Calculations on RbCrSe₂ [R3m] with PET-OMat-S (machine-learned potential) yield a cell volume per atom of 25.3 Å³/atom.